## LaRhAl2, (001) film, ~11 Å thick, indexed on the ordered crystal's axes, outermost Al replaced by Sn
HSE06 results
density of states within about 0.2 eV of the Fermi level: 0.569 states/eV per atom

## Pt7Sn3 (C2/m), (100) surface, 15.2 Å film
r²SCAN results
density of states within about 0.2 eV of the Fermi level: 0.320 states/eV per atom

## Mg2Pd (No. 140)
LDA results
remark: doubtful
density of states within about 0.2 eV of the Fermi level: 0.262 states/eV per atom

## Co2AlGe2, (0001) film, ~9 Å thick, indexed on the ordered crystal's axes, outermost Ge replaced by Ga
rVV10 results
density of states within about 0.2 eV of the Fermi level: 0.732 states/eV per atom

## Sc2Au3Ag(1 1 0) surface (No. 99), thickness t = 12.4 Å
GGA-PBEsol results
density of states within about 0.2 eV of the Fermi level: 0.549 states/eV per atom

## HfPtGe(10-10) surface (No. 189), thickness t = 17.4 Å
HSE06 results
density of states within about 0.2 eV of the Fermi level: 0.327 states/eV per atom

## Sr2Ag2In (No. 15)
HSE06 results
density of states within about 0.2 eV of the Fermi level: 0.536 states/eV per atom

## SrLa4Se5(0 0 1) surface (No. 139), thickness t = 15.1 Å
r2SCAN+D3(BJ) results
density of states within about 0.2 eV of the Fermi level: 0.422 states/eV per atom

## FeCu8(1 0 0) surface (No. 139), thickness t = 7.6 Å
r²SCAN results
remark: not the ground state
density of states within about 0.2 eV of the Fermi level: 0.597 states/eV per atom
largest spin moment on one atom: 3.151 μB

## FeSb2O6, (100) film, approximately 9 Å thick, with S on the outermost O sites
r²SCAN results
density of states within about 0.2 eV of the Fermi level: 0.199 states/eV per atom
spin polarisation near the Fermi level: -99.26 %
largest spin moment on one atom: 3.761 μB

## InSn(0 0 1) surface (No. 59), thickness t = 6.7 Å
GGA-PBEsol results
density of states within about 0.2 eV of the Fermi level: 0.385 states/eV per atom

## Pt4Cu(1 0 0) surface (No. 87), thickness t = 9.1 Å
r2SCAN+rVV10 results
density of states within about 0.2 eV of the Fermi level: 1.378 states/eV per atom

## FePdP(1 0 0) surface (No. 129), thickness t = 7.2 Å
GGA-PBEsol results
density of states within about 0.2 eV of the Fermi level: 0.849 states/eV per atom
largest spin moment on one atom: 1.584 μB

## AuCu I(1 0 1) surface, thickness t = 11.1 Å
WC results
density of states within about 0.2 eV of the Fermi level: 0.318 states/eV per atom

## YPo(0 0 1) surface (No. 225), thickness t = 9.4 Å
HSE06 results
density of states within about 0.2 eV of the Fermi level: 0.442 states/eV per atom

## Ag8Cu (P-1), (001) surface, 12.2 Å film
GGA-PBEsol results
density of states within about 0.2 eV of the Fermi level: 0.273 states/eV per atom

## SrScSn(1 0 0) surface (No. 129), thickness t = 4.8 Å
WC results
density of states within about 0.2 eV of the Fermi level: 1.794 states/eV per atom

## NbW2Mo4(1 0 0) surface (No. 107), thickness t = 7.9 Å
HISS results
density of states within about 0.2 eV of the Fermi level: 0.811 states/eV per atom

## MgLaCu (No. 189)
r²SCAN results
density of states within about 0.2 eV of the Fermi level: 0.834 states/eV per atom

## YTaAl(1 0 0) surface (No. 129), thickness t = 6.1 Å
r²SCAN results
density of states within about 0.2 eV of the Fermi level: 1.317 states/eV per atom

## Ge2C(1 1 0) surface (No. 141), thickness t = 3.7 Å
rMS-RPBEl results
density of states within about 0.2 eV of the Fermi level: 0.564 states/eV per atom

## Pt, (10-10) film, around 10 Å in thickness
mBEEF results
density of states within about 0.2 eV of the Fermi level: 1.266 states/eV per atom

## NbW8 (I4/mmm), (100) surface, 4.8 Å film
r²SCAN results
density of states within about 0.2 eV of the Fermi level: 1.475 states/eV per atom

## Au2Ag(0 0 1) surface (No. 139), thickness t = 6.1 Å
LDA results
density of states within about 0.2 eV of the Fermi level: 0.326 states/eV per atom

## Mg2YAg, (110) film, approximately 7 Å thick, with Hg on the outermost Mg sites
r²SCAN results
density of states within about 0.2 eV of the Fermi level: 0.672 states/eV per atom

## La2Pd2In(1 0 0) surface (No. 127), thickness t = 7.8 Å
MVS results
remark: doubtful
density of states within about 0.2 eV of the Fermi level: 0.683 states/eV per atom

## Ag2CuAl2(11-20) surface (No. 160), thickness t = 4.3 Å
GGA-PBEsol results
remark: doubtful
density of states within about 0.2 eV of the Fermi level: 0.491 states/eV per atom

## Mn3N(11-20) surface (No. 187), thickness t = 6.4 Å
r²SCAN results
remark: doubtful
density of states within about 0.2 eV of the Fermi level: 0.541 states/eV per atom
spin polarisation near the Fermi level: 33.20 %
largest spin moment on one atom: 4.052 μB

## Sc2Zn3Al(10-10) surface (No. 194), thickness t = 13.6 Å
LDA results
density of states within about 0.2 eV of the Fermi level: 0.972 states/eV per atom

## Ti3Ni3Ge2Si (No. 189)
BEEF-vdW results
density of states within about 0.2 eV of the Fermi level: 0.696 states/eV per atom

## HfRhNiSn (F-43m)
OFR2 results
density of states within about 0.2 eV of the Fermi level: 0.666 states/eV per atom
mean Fermi velocity: 3.396 10⁵ m/s

## Sn2Si5C (No. 8)
LDA results
density of states within about 0.2 eV of the Fermi level: 0.048 states/eV per atom